{"formula": "protonolysis reaction RuCl4 + (CH3)2NNH2 → Ru(CH3N(CH3)NH)Cl3 + HCl in the gas phase", "xc": "ωB97X-D3(BJ)", "remark": "a ground state's spin is unsure", "interatomic distance R(Ru-N) of the newly created bond in the first product [Å]": 1.90, "Mayer bond order (MBO) of the newly formed Ru–N bond in the first product": 1.46, "q_Ru (Hirshfeld, product 1) [e]": 0.49}